{"compound": "rhombohedral BaHfS3", "space_group": "R-3c", "method": "r2SCAN+SOC", "remark": "doubtful: it includes the strain energy of another functional's geometry", "energy of formation [eV/atom]": -2.2}
{"compound": "tetragonal Al2SSe2", "space_group": "I41md", "system": "P atom occupying a S lattice site, sublattice concentration 1/6", "method": "GGA-PBEsol", "substitution energy [eV]": 2.6}
{"compound": "tetragonal HfIn2(0 0 1) slab", "space_group": "I41/amd", "system": "6.7 Å slab", "method": "WC", "work function [eV]": 3.9}
{"compound": "monoclinic ordered W0.5Mo0.5S1.5Se0.5", "space_group": "P2/m", "system": "free-standing 2D crystal, layer count 2", "method": "HSE06+D3", "electron affinity [eV]": 4.1}